r2SCAN meta-GGA run on Ni9Sn2Te2 [I4mm] finished: V/N = 14.3 Å³/atom
r2SCAN meta-GGA run on delafossite CuCoO2 [R-3m] finished: ρ_calc = 6.56 g/cm3, energy relative to competing phases = -57 meV per atom, cohesive energy (E_coh) = 4.69 eV per atom